Simulation summary

compound & space group & system & theory & remark & result \\
\hline
Y4TiAl5 & P4/mmm, tetragonal & - & r2SCAN+rVV10 & - & formation energy -0.43 eV per atom \\
CaAs2S3O & Cm, monoclinic & - & PBEsol & - & density 3.229 g/cm³; mean distance to the nearest neighbour 2.161 Å; lattice constant a 11.55 Å; lattice constant b 3.639 Å; lattice constant c 8.589 Å; β of the conventional cell 120.6 ° \\
RbTaSCl4 & C2, monoclinic & under biaxial strain of -1% in the (010) plane & PBEsol & - & static dielectric constant 7.7 \\
Ge3Si & R3m, rhombohedral & +2% biaxial (0001) strain at constant perpendicular cell length & Tersoff (force field) & - & energy relative to the unstrained cell 10.81 meV/atom; mean in-plane stress, positive in tension 3.781 GPa \\
Li4Ge4AsP3 & R3m, rhombohedral & - & PBEsol & - & elastic Debye temperature 335.8 K \\
AgRhS2 & R-3m & - & MACE-MPA-0 (machine-learned potential) & - & elastic constant C44 9.40 GPa; Poisson's ratio (Hill average) 0.357 \\
Cs & R-3m, rhombohedral & - & LDA & - & density of states within about 0.2 eV of the Fermi level 1.278 states/eV per atom; mean Fermi velocity 5.042 10⁵ m/s \\
GeSn2S6 & R-3, rhombohedral & - & LDA & - & computed smallest direct gap 1.144 eV \\
La3Te2S & P-3m1, trigonal & P = 4 GPa & PET-OMat-S (machine-learned potential) & - & volume 29.2 Å³ per atom \\
Mg5Se2Te3 & I-4m2, tetragonal & - & r2SCAN & - & formation energy -1.21 eV per atom \\
AgInTe2O8 & C2/m, monoclinic & under biaxial strain of -1.5% in the (001) plane & HSE06 & without LO-TO splitting & highest zone-center phonon 880 cm⁻¹ \\
CsVP2 & Fd-3m, cubic & - & r2SCAN+D3(BJ)-ATM+SOC & - & computed band gap 0.00 eV \\